DFT results

When an O atom (bonded to 1 In and 2 Ga at 1.81 to 2.21 Å) in reduced-density amorphous InGaZnO4 (ρ = 4.75 g cm⁻³) (defect-free, quenched sample 1) is calculated with r2SCAN with semicore states (remark: such values missed their lab check; a learned potential made the glass), the nuclear quadrupole coupling constant C_Q of ¹⁷O is 5.10 MHz.